First-principles data

crystal; space group; case; functional; remark; result
Ag₂IrPd₅; #10; -; PET-OMat-S (machine-learned potential); -; softest optical mode frequency at q = 0 (negative if unstable) 61.71 1/cm
SnCuAg₂S₄; #42; -; DFT (LDA); doubtful: it includes the strain energy of another functional's geometry; formation energy from the elements -0.29 eV atom⁻¹
Pd4Al3In5; P-43m; -; DFT-HSE06; -; density of electronic states g(E) within roughly 0.4 eV on either side of the Fermi level 0.341 states/eV per atom
Al₂P₂SeS₅; #8; -; PET-OMAD-S+D3(BJ) (machine-learned potential); -; "GH 13.16 GPa; Young's modulus (Voigt–Reuss–Hill average) 34.18 GPa; maximum zone-centre vibrational frequency of the computational cell 493.8 1/cm; energy of mixing ΔE_mix (reference states: AlPSe₃ and AlPS₃, both in space group C2/m) 15.89 meV per atom; Voigt-Reuss-Hill Poisson ratio ν_VRH 0.298"
AuKCl₂; #166; -; DFT-PBEsol; -; conduction-band effective mass 0.71 m0
Cu2Al2SeSTe2; C2; -; SCAN; -; conduction-band effective mass 0.20 m0
Al₄CuTi₅; #123; -; PET-OMat-S (machine-learned potential); without LO-TO splitting; highest phonon wavenumber at q = 0 (without LO–TO splitting) 298 1/cm
Y3AlN4; R3m; -; DFT-r2SCAN; -; "a-axis length 3.572 Å; lattice parameter c 35.43 Å; density ρ 4.450 g/cc; mean nearest-neighbour distance 2.125 Å"
SrPtO3; Imma; -1% biaxial strain in the (100) plane; AM05; doubtful: the gap is so narrow that the bands may be crossed or inverted; computed VBM–CBM gap 0.11 eV
MgHgSi2Sb4; I-4; -; DFT (LDA); -; hole eff. mass (directional harmonic avg.) 0.089 m0
BiCu₃S₄; #215; -; PET-OMAD-S (machine-learned potential); -; softest optical mode frequency at q = 0 (negative if unstable) 52.97 1/cm
Sr₃BaSbBr₅; #44; -1.6% isotropic strain within the (010) plane; BEEF-vdW; -; "E_strain 3.033 meV per atom; mean in-plane stress σ∥ (positive = tensile) -0.764 GPa"
MgGeAs₂; #122; external pressure of 2 GPa; DFT-PBEsol; without LO-TO splitting; highest phonon wavenumber at q = 0 (without LO–TO splitting) 302 1/cm
GaIn₃B₂Sb₆; #156; -; DFT-r2SCAN; -; computed VBM–CBM gap 0.00 eV
CaCu3; R-3m; -; DFT-HSE06; -; computed VBM–CBM gap 0.00 eV
Al₃NiTa₂; #166; -; EAM (force field); doubtful: it relaxed to a cell whose proportions differ from the given one's by over 8%; bulk modulus 123 GPa